Crystal; Symmetry; Case; Theory; Remark; Result
Re on Ti's site in amorphous Ti42Si8N50; -; mean over sites; PBEsol on r2SCAN geometries; "not checked against measurements; a learned potential made the glass"; substitution energy with bulk Re and bulk Ti as reference states 3.06 eV
RhAl; Pm-3m, no. 221; vacancy-mediated migration of molybdenum, at a Rh lattice site with a paired Rh vacancy, rich limits bounded by the pure elements or by spontaneously forming vacancies, no competing compounds included; DFT-r2SCAN; "this method missed its lab check; diffusion in real samples may be far faster"; "Ea for diffusion, equilibrium cv, Rh-rich 5.35 eV; Ea for diffusion, equilibrium cv, Al-rich 3.57 eV"
the reaction SiH4* → SiH3* + H* on Si-terminated CoSi2(111) precovered with 4.0 (Cp) per nm²; -; 1.49 nm² cell; harmonic transition-state theory on rev-vdW-DF2; "this method missed its lab check on clean surfaces' barriers; the layer has a lower arrangement that the search missed; the barrier may be too high, as the path starts above the reactants' lowest state; the saddle has no imaginary mode on a rigid slab; the layer rearranges into a higher form than its reference, and a lower one may exist; DFT didn't follow the whole path"; "log10 k_fwd (s⁻¹) at 200 °C 5.6; log10 k_fwd (s⁻¹) at 300 °C 6.5; log10 k_fwd (s⁻¹) at 400 °C 7.2; log10 of the reactive sticking coefficient at 300 °C, neglecting site blocking by the layer -5.2"
HfO2 in the polar orthorhombic (Pca2₁) phase with anion-site N (3.12%) and compensating vacancies on 1.56% of the O sites; -; (001) orientation, -2% equibiaxial strain, Hf32O61N2 simulation cell, homogeneous switching through the tetragonal (T) phase; r2SCAN+rVV10; -; "cell volume per cation at the saddle point 32.25 Å³; calculated bandgap energy (at the transition state) 4.11 eV"
the reaction CH2CHCH2* → CH2CCH2* + H* on Si-terminated NiSi2(111) precovered with 2.6 Si per nm²; -; 1.15 nm² cell; harmonic transition-state theory on optB88-vdW//rev-vdW-DF2; "the same calculation in rev-vdW-DF2 missed its lab check on clean surfaces' barriers; the surface itself rearranges"; "log10 k_fwd (s⁻¹) at 200 °C -1.6; log10 k_fwd (s⁻¹) at 300 °C 1.2; log10 k_fwd (s⁻¹) at 400 °C 3.2; common logarithm of the rate constant of the back reaction in s⁻¹ per site, at 300 °C and unit coverages -0.4"
α-Al2O3; -; F_O-Mg_Al complex, charge +1, spin 1/2, about C1 symmetry, nucleus: Al with 6 O at 1.85 to 1.95 Å, 1.94 Å from the atom with the most spin; r2SCAN on HSE06 geometries; "HSE06, which gave the structure, may spread the hole too far; the isotropic part lacks core polarization"; "isotropic hyperfine parameter a for ²⁷Al -13.5 MHz; axial part b of the aluminum-27 hyperfine interaction (A∥ = A_iso + 2b) 0.61 MHz"
gaseous HfF4(CO); -; name: carbonyltetrafluorohafnium; binary-encounter-Bethe (BEB) theory on G0W0 levels//ωB97X-D3(BJ); not checked against measurements; "Maxwellian electron-impact ionization rate coefficient at Te = 2 eV 2.9e-17 m³/s; Maxwellian electron-impact ionization rate coefficient at Te = 3 eV 5.1e-16 m³/s; Maxwellian electron-impact ionization rate coefficient at Te = 5 eV 5.9e-15 m³/s; Maxwellian electron-impact ionization rate coefficient at Te = 10 eV 4.7e-14 m³/s"
gaseous LaCl2(OSiMe3); -; name: dichloro(trimethylsiloxo)lanthanum; r2SCAN-D4//ωB97X-D3(BJ); not checked against measurements; "vertical ionisation energy (VIE) 9.20 eV; adiabatic ionisation energy 8.67 eV; vertical EA 1.10 eV; AEA 1.20 eV; anion VDE 1.35 eV"
free-standing rutile (P42/mnm) TiO2(001) slab with 10 cation layers; -; p(2×2), both faces with 2 O replaced by 2 Cl apiece, per 84 Å² cell; r2SCAN+rVV10; "not checked against measurements; these methods wrongly put other TiO2 phases below rutile"; energy referenced to the bulk rutile-type (P42/mnm) phase and free HCl and H2O molecules at 0 K 254.9 meV per cation
monoclinic HfO2 (P21/c) alloyed with Sr and Ta at 6.25% and 12.5% of the metal sites, respectively; -; zero pressure, one Hf26Ta4Sr2O64 SQS; DFT-PBEsol; -; "tr(ε^S)/3 (static, relative) 19.6; minimum principal value of the static relative permittivity tensor at fixed strain 15.7; median principal value of the static relative permittivity tensor, constant strain 20.7; ε_max^S (static, largest principal value) 22.5"
(CH3)3CNH2* → CH3C(CH2)(CH3)NH2* + H* on Ir(111) precovered with 7.8 CO/nm²; -; slab area 1.03 × 10⁻¹⁴ cm² per cell; rev-vdW-DF2; the layer rearranges into a higher form than its reference, and a lower one may exist; "stretched C-H bond length in the TS geometry (bond breaking) 1.60 Å; TS imaginary mode frequency with a frozen slab (absolute value) 834 cm^-1; Bader charge on the adsorbate in the transition state (net) 0.28 e; ZPE correction to the forward barrier -0.13 eV"
H_i close to the Si(111)–SiO2 boundary; -; site in a-SiO2 at 0.8 Å from interface no. 2, bound to 1 O in the +1 state and to 1 Si in the -1 state; TASK; "one site in one model; its rebonding leaves an atom further out short of a bond; the same calculation in HSE06 missed its lab check"; effective electron correlation energy, U_eff, of the defect in charge state 0 0.26 eV